Crystal & Space group & Case & Theory & Remark & Result \\
\hline
one Ru atom coadsorbed with 0.25 monolayer of O on Co(0001) & - & - & RPBE & the same calculation in r2SCAN+rVV10 missed its lab check on metal adatoms; functionals disagree on its spin; the added element's arrangement is assumed & adsorption energy from the free atom (negative if bound) -3.776 eV \\
gaseous SiH2(nPr)⁻ & - & singlet, anion of: dihydrido(propyl)silicon & ωB97X-D3(BJ) & - & zero-point energy 2.927 eV \\
InGaZnO$_{4}$ quenched into the amorphous state at 3 K ps⁻¹ & - & metal with a share of the trapped electrons at an O vacancy (charge 0) & r²SCAN & such values missed their lab check; a learned potential made the glass; some sites may ionize in a larger cell; some sites include a lasting rearrangement of the glass & size of the quadrupole coupling C_Q of ⁶⁷Zn (mean over 11 sites where that is Zn) 16.2 MHz; size of the quadrupole coupling C_Q of ⁶⁷Zn (lowest of 11 sites where that is Zn) 11.0 MHz; size of the quadrupole coupling C_Q of ⁶⁷Zn (highest of 11 sites where that is Zn) 22.9 MHz; scatter (1σ) of the size of the quadrupole coupling C_Q of ⁶⁷Zn (over 11 sites where that is Zn) 4.1 MHz \\
exit-channel complex of the gas-phase TiI₄ + AlCl₃ → TiClI₃ + AlCl₂I ligand exchange & - & singlet & ωB97M-V//ωB97X-D3(BJ) & not checked against measurements & enthalpy at 298 K relative to the separated reactants -53.0 kJ/mol \\
Ta(NMe2)5 adsorbed on amorphous HfO2 with 6.7 OH per nm² & - & coverage 0.84 × 10¹⁴ cm⁻², molecular state & RPBE-D3//r2SCAN+rVV10 & not checked against measurements; one small patch, and a learned potential made the glass; a bond of the surface opens & adsorption energy (negative if bound) -1.43 eV \\
4H-SiC & - & O-O pair (O$_{\mathrm{i}}$–O$_{\mathrm{i}}$), 4H polytype, charge -2, atom: O with 1 C at 1.44 Å and 2 Si at 1.63 to 2.09 Å, part of the defect & PBEsol ΔSCF on r2SCAN geometries & such values missed their lab check & core-level O 1s binding-energy shift (relative to O on C's site at charge +2) -2.78 eV \\
Be-doped wurtzite ZnO with Be on 25% of cation sites & - & cell and ions relaxed to zero stress, one Zn$_{36}$Be$_{12}$O$_{48}$ SQS cell, single ferroelectric domain & PBEsol & the same calculation in r2SCAN+rVV10 missed its lab check; functionals disagree widely & piezoelectric constant d33 7.9 pm/V; piezoelectric constant d33,f of a clamped film (along c) 4.34 pm/V \\
a single Ni adatom on Cu(100) & - & unreacted with the surface & r2SCAN+rVV10 & this method missed its lab check & binding energy against the free atom (positive if bound) 3.43 eV \\
amorphous In2O3 & - & In atom (with a share of the trapped electrons; neighbours O at 2.16, 2.20, 2.27 and 2.33 Å; nearest metal In at 2.85 Å; 4.42 Å from the defect) at interstitial H (charge -1; as a hydroxyl; nearest metals In at 2.2 Å, In at 2.4 Å, In at 2.5 Å, In at 3.0 Å and In at 3.4 Å) & LAK ΔSCF on r2SCAN geometries & not checked against measurements; a learned potential made the glass; it may ionize in a larger cell; metals trap two of the electrons, and in HSE06 such forms are almost never as stable as charge +1; without the cell's charged background, about 0.2 eV higher per unit of positive charge & core-level In 3d binding-energy shift (relative to its element's mean in the defect-free film) -0.44 eV \\
InAs (F-43m) with Ge on 3.7% of the As sites (6.6×10²⁰ cm⁻³) & - & periodic array of neutral dopants, at the undoped r2SCAN+rVV10 lattice & r²SCAN & the same calculation in HSE06 missed its lab check & change from spin-orbit coupling in the optical effective mass (undoped host with as many holes in rigid bands) 23 % \\
Hf(OiPr)4 adsorbed on TiN(111), with a full layer of O in the places of the next N, and H on one O in three & - & coverage 0.62 × 10¹⁴ cm⁻², molecular state & rev-vdW-DF2 & an idealized termination & shortest bond from adsorbate Hf to surface O 2.22 Å \\
Ge at the Cu/TiN coincidence phase boundary with (111) planes facing each other and N-terminated TiN & - & Γ = 1/0.66 atoms/nm², 4:3 interface supercell, twisted by 30°, TiN lattice strained -2.4% and -2.4% & r²SCAN & this method missed its lab check; an idealized interface, with no sites tried inside the TiN & Rice-Wang change in the work of separation per solute atom (negative if embrittling) (solute on the Cu fracture surface) -0.88 eV; change in the work of separation per area (solute on the Cu fracture surface) -0.21 J/m² \\
interstitial O in amorphous In-Ga oxide (In:Ga = 3:1) & - & at a site where it rests at charge 0 as a peroxide ion, with O bonded to In at 2.18 Å, In at 2.20 Å, In at 2.37 Å, and O bonded to Ga at 2.14 Å, In at 2.19 Å, Fermi level at the conduction band minimum, against ½O2 & HISS & a learned potential made the glass; not checked against measurements, and a related check on crystals missed; one site in one model & formation energy (charge 0) 0.89 eV; formation energy (charge -2) -0.98 eV \\
Si$_{4}$O$_{5}$N$_{2}$ in non-crystalline form & - & one He atom, lowest-energy interstitial site of one cell, centre 2.78 Å from the nearest pristine host atom, shortest contact with the host He···O 2.80 Å, static configuration & r2SCAN+rVV10 & a learned potential made the glass & Bader charge of He -0.01 e; largest displacement of an atom of the glass 0.02 Å; strain energy of the glass 0.00 eV \\
OH-terminated amorphous Al$_{2}$O$_{3}$ (7.2 OH nm⁻²) & - & reaction Mo(CO)6 → Mo(CO)5* + CO at a full inhibitor layer of isopropanol (bound by iPrOH + OH* → C3H7O* + H2O; 3.6 per nm²), less one molecule per cell,, supercell area 1.11 nm², p$_{gas}$ = 10 Pa & transition-state theory on r2SCAN+rVV10 & not checked against measurements; one patch of a glass that a learned potential made; the slab has a lower form; with estimated vibrations & log10 of the prefactor of the reaction from the adsorbed state in s⁻¹ (250 °C) 12.5; log10 of the rate constant of the reaction from the adsorbed state in s⁻¹ (250 °C) -3.2 \\
the reaction OH* → H* + O* on Ir(111) precovered with 5.8 O per nm² & - & 1.03 nm² cell & optB88-vdW//rev-vdW-DF2 & the same calculation in rev-vdW-DF2 missed its lab check on clean surfaces' barriers; the barrier may be too high, as the path starts above the reactants' lowest state & activation barrier from the adsorbed reactant 1.48 eV; reverse activation barrier from the separately adsorbed products 1.26 eV; energy of the transition state less that on the clean surface, both relative to the gas 0.48 eV \\
titanium-doped zinc blende Al$_{0.67}$Sc$_{0.33}$N, 18.8% of cation sites, with vacancy compensation on 6.25% of cation sites & - & 0 GPa, Al$_{20}$Sc$_{16}$Ti$_{9}$N$_{48}$ quasirandom supercell, single configuration & HSE06 on r2SCAN+rVV10 geometries & not checked against measurements & highest filled level relative to the wurtzite phase's (aligned at the anions) 0.17 eV; lowest empty level relative to the wurtzite phase's (aligned at the anions) -0.33 eV \\
TaC & Fm$\bar{3}$m & vacancy-mediated migration of Ag, replacing carbon, with a carbon-site vacancy as its partner & optB86b-vdW on r2SCAN geometries & the same calculation in r2SCAN missed its lab check & activation energy of diffusion at a fixed vacancy concentration 3.17 eV \\
conversion of singlet octahedral [GaF$_{2}$(OH)(H$_{2}$O)$_{3}$] to singlet trigonal bipyramidal [GaF$_{2}$(OH)(H$_{2}$O)$_{2}$] in aqueous solution & - & any H2O consumed or released counted as liquid water & ωB97M-V/SMD//B3LYP-D4 with 12 explicit outer waters and a learned potential's vibrations & not checked against measurements; unsure by about 10 kJ/mol & standard Gibbs energy change at 25 °C 9.0 kJ/mol \\
N on O's site in amorphous In-Ga oxide (In:Ga = 2:1) & - & at an O site originally bonded to Ga at 1.85 Å, Ga at 1.87 Å, In at 2.30 Å & r²SCAN & a learned potential made the glass; not checked against measurements, and a related check on crystals missed; one site in one model; may include the glass's own relaxation & transition level above valence band (+1/-1) 1.13 eV \\
amorphous indium gallium zinc oxide with an atomic ratio of In:Ga:Zn = 2:1:1 & - & O atom (bonded to 1 In and 2 Ga; 3.11 Å from the defect) at an O vacancy (charge 0; the missing O was bonded to 1 In, 1 Ga and 1 Zn; nearest metals Ga at 1.5 Å, In at 1.7 Å, Zn at 2.0 Å, Ga at 3.1 Å and Zn at 3.5 Å) & r²SCAN & such values missed their lab check; a learned potential made the glass & quadrupole coupling C_Q of ¹⁷O 4.07 MHz; field-gradient asymmetry η 0.16 \\
interstitial H in non-crystalline In-Zn oxide of metal ratio In:Zn = 1:2 & - & averaged over O sites with O–In coordination number 4 & r²SCAN & a learned potential made the glass; not checked against measurements & energy relative to the average O site (charge +1) 0.18 eV \\
AlHF on the (110) surface of molybdenum & - & - & rev-vdW-DF2 & some starts fell apart, so it may be short-lived & shortest bond from adsorbate Al to surface Mo 2.59 Å; shortest bond from adsorbate H to surface Mo 1.81 Å; Al-F bond length within the adsorbate 1.66 Å; Al-H bond length within the adsorbate 1.89 Å \\
pair of neutral Tc atoms in vacuum & - & lowest electronic state found, unrestricted calculation & scalar-relativistic r2SCAN & - & expectation value of S² (0.3 Å apart) 2.01; expectation value of S² (0.35 Å apart) 2.01; expectation value of S² (0.4 Å apart) 2.40; expectation value of S² (0.45 Å apart) 1.00; expectation value of S² (0.5 Å apart) 2.02; expectation value of S² (0.6 Å apart) 6.00 \\
SrCu$_{2}$Ge$_{2}$ & I4/mmm & relaxed using the r2SCAN functional & HSE06 & - & product ρλ of resistivity and mean free path (constant mean free path, along a) 14.8 ×10⁻¹⁶ Ω m²; product ρλ of resistivity and mean free path (constant mean free path, along c) 10.3 ×10⁻¹⁶ Ω m²; product ρλ of resistivity and mean free path (constant mean free path, from the conductivity's mean over directions) 12.9 ×10⁻¹⁶ Ω m² \\
ligand dissociation step on Al-terminated gamma-TiAl(110) (Al(CH$_{3}$CH(CH$_{3}$)O)(C$_{2}$H$_{5}$)$_{2}$* → Al(C$_{2}$H$_{5}$)$_{2}$* + CH$_{3}$CH(CH$_{3}$)O*) & - & - & rev-vdW-DF2 & this method missed its lab check; a reactant or product has no intact minimum & activation barrier from the adsorbed reactant 0.78 eV; energy of the transition state relative to the gas-phase reactant -1.26 eV \\
fifth intermediate in the aqueous cleavage of the Si-N bond of Si(NH2)2F-N(SiH3)2 (a cluster model of silicon nitride) by acid hydrolysis with H3O⁺ & - & 3 further explicit waters, etchant at 1 mol/L, associative path; at this point: adduct & B3LYP-D4/C-PCM & - & Si-N distance (bond to the leaving group) 1.997 Å \\
Cl-covered Si(100)-p(2×1) with all dimers doubly occupied (one Cl per dimer Si) & - & C atom (in CH3; bonded to 3 H, and to Si of the surface) of reacted AlMe2Cl (split into CH3AlCl2 (with Cl from the slab, with no bond to the surface) and CH3 (on Si)), surface coverage 0.85 nm⁻² & PBEsol ΔSCF on r2SCAN+rVV10 geometries & not checked against measurements; other products may be lower & core-level C 1s binding-energy shift (relative to C bonded to 3 H and Al in gaseous AlMe2Cl) -0.60 eV \\
non-crystalline Ga-Zn oxide of metal composition Ga:Zn = 2:1 & - & O atom (of a hydroxyl; neighbours Ga at 1.95 Å (which has 5 O), Zn at 2.10 Å (4 O), Zn at 2.10 Å (5 O); H at 1.000 Å; 1.0 Å from the defect) at interstitial H (charge +1; as a hydroxyl; nearest metals Ga at 2.4 Å, Zn at 2.5 Å, Zn at 2.5 Å, Ga at 2.7 Å and Ga at 2.8 Å) & r2SCAN ΔSCF & a learned potential made the glass; without the cell's charged background, about 0.2 eV higher per unit of positive charge & core-level O 1s binding-energy shift (relative to its element's mean in the defect-free film) 1.62 eV \\
amorphous indium gallium zinc oxide with an atomic ratio of In:Ga:Zn = 4:2:3 & - & 11 O atoms (those within 4 Å of the defect) at an O vacancy holding one H (charge +1; as H on metal; the missing O was bonded to 1 In, 1 Ga and 1 Zn; nearest metals Ga at 1.8 Å, In at 2.1 Å, Zn at 2.4 Å, In at 3.2 Å and Zn at 3.3 Å) & r²SCAN & not checked against measurements; a learned potential made the glass; without the cell's charged background, about 0.2 eV higher per unit of positive charge & mean initial-state O 1s binding-energy shift (relative to the same atoms without the defect) 0.22 eV \\
W & Im-3m & jump of one host W atom into a neighboring W vacancy, 2.74 Å jump with fractional vector 0.5, 0.5, 0.5 & RPBE + a wind-force scattering model & the same calculation in r2SCAN missed its lab check; the calculated sign isn't robust; its sign is often wrong in transition metals & electron-wind coefficient K, the wind's effective charge times the resistivity (negative if pushed along the electron flow) (current along the jump) 47 μΩ cm \\
gas-phase OH⁺ formation via e⁻ + TaCl$_{2}$(OH) → TaCl$_{2}$ + OH⁺ + 2e⁻ & - & - & PBE0-D3(BJ)//ωB97X-D3(BJ) & not checked against measurements; a ground state's spin is unsure & thermochemical threshold energy at 0 K 18.20 eV \\